Simulation summary

compound & space group & functional & remark & energy relative to the C2221 structure [meV/atom] \\
\hline
stishovite (silicon dioxide) & P4₂/mnm & WC & doubtful: it includes the strain energy of another functional's geometry & 57.28 \\
GaPO₄ (gallium orthophosphate) & I4̄ & MACE-MPA-0 (machine-learned potential) & - & -4.99 \\
H₂O (dihydrogen monoxide) & P4₂nm & DFT (LDA) & - & 28.41 \\
SnO₂ (stannic oxide) & P6₂22 & RPBE+D3 & - & 29.98 \\
O7 Ta1 Y3 & Cmcm & DFT-PBEsol & - & 2.74 \\
cubic BaTiO3 & Pm-3m & DFT-PBE & - & 12.34 \\